amorphous phase of InGaZnO$_4$ (270 K/ps quench), Ga atom (bonded to 4 O; 3.00 Å from the defect) at interstitial H (charge -1; as H on metal; nearest metals Zn at 1.7 Å, In at 1.8 Å, Ga at 3.0 Å, Zn at 3.0 Å and Ga at 3.5 Å) by r2SCAN (remark: such values missed their lab check; a learned potential made the glass; usually not the lowest form at this charge) -> quadrupole coupling C_Q of ⁷¹Ga 11.9 MHz, field-gradient asymmetry η 0.88